Computed values

According to r²SCAN, Ti segregated at the Σ3 (112)[1-10] symmetric tilt grain boundary in fcc Ir (one solute atom per 0.72 nm²) (remark: only its sign was checked against measurements) has a solute-induced change in the work of separation per solute atom in the Rice-Wang model, lowest-energy site on either fracture surface (negative = embrittling) of -0.40 eV and a change in work of separation per unit area (solute at its most stable site on either fracture surface) of -0.09 J m⁻². At the RPBE level, silicon at the Σ11 (332)[1-10] symmetric tilt boundary of body-centered cubic W (one solute atom per 0.94 nm²) (remark: only its sign in r2SCAN was checked against measurements) shows a solute-induced change in the work of separation per solute atom in the Rice-Wang model, lowest-energy site on either fracture surface (negative = embrittling) of -1.04 eV. At the GGA-PBEsol level, Ta at the fcc Cu Σ13 (320)[001] symmetric tilt boundary (one solute atom per 0.69 nm²) (remark: only its sign in r2SCAN was checked against measurements) shows a change in ideal work of separation per segregant atom, Rice-Wang thermodynamic model, segregant remaining at its as-fractured site (negative if embrittling) of 1.58 eV.